Computed values

## Pca2_1 HfO2 (100) slab in vacuum (6 cation layers), polar axis c, 1×2 cell, bare, doped with 1 Ba for Hf and 1 O vacancy per 51 Å² cell, dopants in the middle layers
r2SCAN+rVV10 results
remark: not checked against measurements
average bond-vector distortion on doping, cation layer 1 from the surface, two-face average: 0.08 angstrom
average bond-vector distortion on doping, cation layer 2 from the surface, two-face average: 0.16 angstrom
average bond-vector distortion on doping, cation layer 3 from the surface, two-face average: 0.28 angstrom

## an O vacancy near the interface of amorphous Al2O3 on SnO(001), 2.7 Å into the amorphous Al2O3 from interface 1, total charge 0, reaction: the O vacancy + H2 → 2 H on its cations
RPBE + transition-state theory with a kT/h prefactor results
remark: one path at one site in one model; the products have a lower arrangement; not checked against measurements
decadic logarithm of the ZPVE-corrected rate constant of the reverse reaction in s⁻¹ at 125 °C: -3.1
decadic logarithm of the ZPVE-corrected rate constant of the reverse reaction in s⁻¹ at 400 °C: 3.7

## non-crystalline Ga-Zn oxide of metal composition Ga:Zn = 1:5, O atom (neighbours Ga at 1.91 Å (which has 5 O), Zn at 1.93 Å (4 O), Zn at 2.05 Å (4 O), Zn at 2.08 Å (4 O); 2.76 Å from the defect) at interstitial H (charge -1; as H on metal; nearest metals Zn at 1.6 Å, Ga at 2.6 Å, Zn at 2.7 Å, Zn at 3.0 Å and Ga at 3.0 Å)
HSE06 on r2SCAN geometries results
remark: such values missed their lab check; a learned potential made the glass; usually not the lowest form at this charge; includes a lasting rearrangement of the glass; the sign means little, as η is near 1
nuclear quadrupole coupling constant C_Q of ¹⁷O: 2.25 MHz
asymmetry η_Q of the quadrupole coupling tensor: 1

## diamond cubic Si (Fd-3m), As on Si's site next to As on Si's site, net spin 1 μB at charge +1 and 0 μB at charge 0
HISS + one-dimensional multiphonon theory with HSE06 coupling results
remark: it has rearranged away from the named sites; the pair isn't bound at some charges; one vibration describes it poorly; such values missed their lab check badly, and real capture can be far faster
direct multiphonon hole capture cross-section at 300 K, charge state 0: 2.2e-16 cm²

## splitting of Al(C2H5)3Cl* into Al(C2H5)2Cl* + C2H5* on the mixed aluminum/ruthenium-terminated RuAl(110) surface
harmonic transition-state theory on optB88-vdW//rev-vdW-DF2 results
remark: the same calculation in rev-vdW-DF2 missed its lab check on barriers
log10 of the site-normalized backward rate constant in s⁻¹ at unit coverages, 300 °C: 1.0

## monoclinic HfO2 (P21/c), nearest-neighbor V_O–H_i pair, on the O site with 3 Hf neighbours at a mean 2.08 Å, net spin 1 μB at charge 0 and 0 μB at charge -1, in a metastable form at charge -1
DFT (r2SCAN) results
remark: one charge is never the lowest (negative U); from an extrapolated curve; such values missed their lab check
relaxation energy in charge state -1, from the equilibrium geometry of charge state 0: 0.65 eV

## ZrN (Fm-3m), under a constant hydrostatic pressure of 8 GPa, in tension along [100], other stresses relaxed, stress and strain counted from the hydrostatic state
DFT (r2SCAN) results
ε_trans (⊥ load, ⊥ [010]) at ε_axial = +1%: -0.2 %
ε_trans (⊥ load, ⊥ [010]) at ε_axial = +2.5%: -0.4 %
ε_trans (⊥ load, ⊥ [010]) at ε_axial = +5%: -0.8 %
ε_trans (⊥ load, ⊥ [010]) at ε_axial = +7.5%: -1.1 %

## gaseous AlMe2(NH2), name: amidodimethylaluminium
binary-encounter-Bethe (BEB) theory on G0W0 levels//ωB97X-D3(BJ) results
remark: not checked against measurements
total electron-impact ionization cross section at 10 eV: 0.0210 Å²
total electron-impact ionization cross section at 12 eV: 0.584 Å²
total electron-impact ionization cross section at 15 eV: 1.98 Å²
total electron-impact ionization cross section at 20 eV: 5.03 Å²
total electron-impact ionization cross section at 30 eV: 9.10 Å²
total electron-impact ionization cross section at 50 eV: 12.1 Å²

## the gas-phase dissociation SbH2(OtBu) → SbH(OtBu) + H
r2SCAN-D4//ωB97X-D3(BJ) results
remark: not checked against measurements
0 K bond dissociation energy: 2.60 eV

## Ru (P63/mmc), Co impurity on the (0001) surface, unreconstructed, with the A step (close-packed, with a square microfacet), on the vicinal (01-19) surface with terraces 10.5 Å wide on average, between A and B steps in turn, one Co per 8.1 Å of step
LDA on rescaled PBEsol geometries results
remark: the same calculation in r2SCAN+rVV10 missed its lab check
step-edge binding energy E_b (most favourable terrace site to most favourable step site, positive for attraction to the step): 0.26 eV
change in step line energy upon Co segregation from the terrace to the step edge: -33 meV/Å
log10 enrichment factor of the preferred step site over the preferred terrace site from dilute-limit Boltzmann statistics at 25 °C: 4.5
log10 enrichment factor of the preferred step site over the preferred terrace site from dilute-limit Boltzmann statistics at 200 °C: 2.8
log10 enrichment factor of the preferred step site over the preferred terrace site from dilute-limit Boltzmann statistics at 400 °C: 2.0

## amorphous Ga-Zn oxide (Ga:Zn = 5:1), O atom (bonded to 2 Ga and 1 Zn; 3.43 Å from the defect) at an O vacancy holding one H (charge +1; as H on metal; the missing O was bonded to 3 Ga; nearest metals Ga at 1.8 Å, Ga at 1.8 Å, Ga at 2.0 Å, Zn at 2.9 Å and Ga at 3.0 Å)
LAK on r2SCAN geometries results
remark: such values missed their lab check; a learned potential made the glass
nuclear quadrupole coupling constant C_Q of ¹⁷O: 4.67 MHz

## Al3Sc (Pm-3m), nearest-neighbor C_i–V_Al pair
DFT (r2SCAN) results
defect relaxation volume (216-site supercell): 7.0 Å^3
d_min(defect–Al): 1.97 angstrom
separation between the C defect and the vacancy center: 2.14 angstrom
Bader net charge of the carbon atom forming the defect: -2.86 e

## H3PO4-promoted Si–N hydrolysis of the silicon nitride model cluster Si(OH)3-NHSi(NH2)3 in water, 3 further explicit waters, etchant at 1 mol/L, associative path
LC-ωPBE-D3(BJ)/SMD//B3LYP-D4 results
remark: this method missed its lab check; in ωB97M-V/SMD it lies below a neighboring minimum, so is no barrier from that side
relative Gibbs energy of TS2 (hydrogen transfer, 25 °C, separated reactants as zero): 25.7 kJ mol⁻¹

## amorphous Ga2O3, Ga atom (bonded to 5 O; 3.11 Å from the defect) at an O vacancy holding one H (charge +1; as H on metal; the missing O was bonded to 3 Ga; nearest metals Ga at 1.6 Å, Ga at 2.8 Å, Ga at 3.0 Å, Ga at 3.1 Å and Ga at 3.3 Å)
DFT (r2SCAN) results
remark: not checked against measurements; a learned potential made the glass; without the cell's charged background, about 0.2 eV higher per unit of positive charge; with the core hole its sign may differ
initial-state Ga 1s core-level binding energy shift relative to the Ga average in the defect-free film: 0.52 eV
initial-state Ga 1s core-level shift (CLS) from the same atom's binding energy in the pristine structure: 0.50 eV

## an O vacancy with added H near the interface of amorphous HfO2 on amorphous SiO2, 0.8 Å into the amorphous SiO2 from interface 1
hybrid DFT (HSE06) results
remark: one site in one model; not checked against measurements
E_bind of H (isolated-atom reference, positive = stable against loss of the atom), same charge +1 with and without the atom: 3.46 eV
E_bind of H (isolated-atom reference, positive = stable against loss of the atom), same charge 0 with and without the atom: 0.35 eV
detachment energy of hydrogen as a free atom when the Fermi level lies at midgap of amorphous HfO2: 2.14 eV

## La2Si2O7 (amorphous), reaction Si-O + NH3 → Si-NH2 + H-O of one molecule with one Si-O bond, at one 1.62 Å bond picked for a low transition state, with the attacked Si bonded to 4 O, and the leaving O to 1 Si and 2 La at angles of 85° and 125° to the bond
rev-vdW-DF2 on r2SCAN+rVV10 geometries results
remark: not checked against measurements; a learned potential made the glass; other bonds change too; the search is unsure in glasses with a metal
pre-reaction complex (PRC) formation energy from the free gas molecule and the empty glass host: -0.99 eV